DFT results

MnZr on amorphous Al2O3 by r2SCAN with HSE06 band edges (remark: a learned potential made the glass; doubtful) → hole barrier 4.76 eV
Os<sub>3</sub>Pt in contact with a-SiO<sub>2</sub> by r2SCAN with HSE06 band edges (remark: a learned potential made the glass; doubtful) → hole barrier 4.49 eV
CdPb in contact with a-HfO<sub>2</sub> by r2SCAN with HSE06 band edges (remark: a learned potential made the glass; doubtful) → hole barrier 3.93 eV
AlHf in contact with a-Al<sub>2</sub>O<sub>3</sub> by r2SCAN with HSE06 band edges (remark: a learned potential made the glass; doubtful) → hole barrier 4.62 eV
Ir in contact with a-Al<sub>2</sub>O<sub>3</sub> by r2SCAN with HSE06 band edges (remark: a learned potential made the glass; doubtful) → hole barrier 3.51 eV
Re<sub>3</sub>Y in contact with a-HfO<sub>2</sub> by r2SCAN with HSE06 band edges (remark: a learned potential made the glass; doubtful) → hole barrier 4.37 eV
IrLa on amorphous ZrO2 by r2SCAN with HSE06 band edges (remark: a learned potential made the glass; doubtful) → hole barrier 4.30 eV
4H-SiC covered by a-Sr<sub>0.5</sub>Ta<sub>0.5</sub>O<sub>1.5</sub>N<sub>0.17</sub> by r2SCAN with hybrid band edges (remark: a learned potential made the glass) → hole barrier 2.49 eV
Ni<sub>3</sub>Al in contact with a-HfO<sub>2</sub> by r2SCAN with HSE06 band edges (remark: a learned potential made the glass; doubtful) → hole barrier 3.85 eV
Al<sub>3</sub>Sb in contact with a-ZrO<sub>2</sub> by r2SCAN with HSE06 band edges (remark: a learned potential made the glass; doubtful) → hole barrier 4.26 eV
SiTe<sub>2</sub>(0001) [P-3m1]/PbSe(111) [Fm-3m] interface by r2SCAN+rVV10 with HSE06 band edges (remark: this method failed a lab check: a barrier's change between two metals on one substrate) → hole barrier -0.210 eV
4H-SiC covered by a-Sc<sub>0.7</sub>Er<sub>0.3</sub>O<sub>1.5</sub> by r2SCAN with hybrid band edges (remark: a learned potential made the glass; 4f levels left out) → hole barrier 2.35 eV
RuW on amorphous SiO2 by r2SCAN with HSE06 band edges (remark: a learned potential made the glass; doubtful) → hole barrier 5.12 eV
ReZr in contact with a-Al<sub>2</sub>O<sub>3</sub> by r2SCAN with HSE06 band edges (remark: a learned potential made the glass; doubtful) → hole barrier 4.71 eV
CoTl in contact with a-ZrO<sub>2</sub> by r2SCAN with HSE06 band edges (remark: a learned potential made the glass; doubtful) → hole barrier 3.85 eV
Co<sub>3</sub>Nb in contact with a-SiO<sub>2</sub> by r2SCAN with HSE06 band edges (remark: a learned potential made the glass; doubtful) → hole barrier 5.11 eV
Fe on amorphous SiO2 by r2SCAN with HSE06 band edges (remark: a learned potential made the glass; doubtful) → hole barrier 5.07 eV
amorphous Si0.7Be0.3O1.7 on GaN by r2SCAN with hybrid band edges (remark: a learned potential made the glass) → hole barrier 1.54 eV
monolayer Bi2Te3 on Ti(0001) by r2SCAN+rVV10 with HSE06 band edges (remark: the sheet didn't stay whole; this method failed a lab check: a barrier's change between two contacts, against spectra) → hole barrier 1.58 eV
FeAl<sub>6</sub>(001) [Cmcm]/Bi<sub>2</sub>GeTe<sub>4</sub>(0001) [R-3m] interface by r2SCAN+rVV10 with HSE06 band edges (remark: this method failed a lab check: a barrier's change between two metals on one substrate) → hole barrier 0.616 eV
monolayer BiOCl on RuO2(110) by r2SCAN+rVV10 with HSE06 band edges (remark: the sheet didn't stay whole; this method failed a lab check: a barrier's change between two contacts, against spectra) → hole barrier 3.01 eV
Bi in contact with a-Al<sub>2</sub>O<sub>3</sub> by r2SCAN with HSE06 band edges (remark: a learned potential made the glass; doubtful) → hole barrier 4.05 eV
Pm-3n V3Ge(111) on I4/mmm Bi2O2Te(112) by r2SCAN+rVV10 with HSE06 band edges (remark: this method failed a lab check: a barrier's change between two metals on one substrate) → hole barrier 0.748 eV
CoSr in contact with a-HfO<sub>2</sub> by r2SCAN with HSE06 band edges (remark: a learned potential made the glass; doubtful) → hole barrier 4.64 eV
LaW on amorphous HfO2 by r2SCAN with HSE06 band edges (remark: a learned potential made the glass; doubtful) → hole barrier 4.52 eV
Y3Mo on amorphous ZrO2 by r2SCAN with HSE06 band edges (remark: a learned potential made the glass; doubtful) → hole barrier 4.35 eV
GaN covered by a-Al<sub>2</sub>Sr<sub>2</sub>O<sub>5</sub> by r2SCAN with hybrid band edges (remark: a learned potential made the glass) → hole barrier 0.981 eV
amorphous Y0.8Sm0.2O1.5 on GaN by r2SCAN with hybrid band edges (remark: a learned potential made the glass; 4f levels left out) → hole barrier 0.988 eV
4H-SiC covered by a-Ti<sub>0.6</sub>Hf<sub>0.4</sub>O<sub>2</sub> by r2SCAN with hybrid band edges (remark: a learned potential made the glass) → hole barrier 1.85 eV
SnTa on amorphous ZrO2 by r2SCAN with HSE06 band edges (remark: a learned potential made the glass; doubtful) → hole barrier 3.60 eV
ZrGe(010) [Pnma]/Bi<sub>2</sub>Se<sub>3</sub>(0001) [R-3m] interface by r2SCAN+rVV10 with HSE06 band edges (remark: this method failed a lab check: a barrier's change between two metals on one substrate) → hole barrier 0.843 eV
monolayer BiOCl on Pt(111) by r2SCAN+rVV10 with HSE06 band edges (remark: this method failed a lab check: a barrier's change between two contacts, against spectra) → hole barrier 2.98 eV